First-principles data

pristine β-Ga2O3(010), C atom (bonded to H and 2 O, and to O of the surface) of intact adsorbed HCOOH, at a coverage of 0.73/nm² by PBEsol ΔSCF on r2SCAN+rVV10 geometries (remark: not checked against measurements; the surface is metastable, as it has a lower form; at best metastable, as a reacted form is lower; a bond of the surface opens) → C 1s XPS chemical shift with respect to C bound to H and 2 O in gas-phase HCOOH -0.94 eV
hydroxylated monoclinic HfO2(-111), with 2.3 terminal OH and 2.3 bridging OH per nm², C atom (bonded to 3 H and C; one of 2 alike) of intact adsorbed HNEt2, coverage 0.76 per nm² by HSE06 ΔSCF on r2SCAN+rVV10 geometries (remark: not checked against measurements) → core-level C 1s binding-energy shift (relative to C bonded to 3 H and C in gaseous HNEt2) -0.85 eV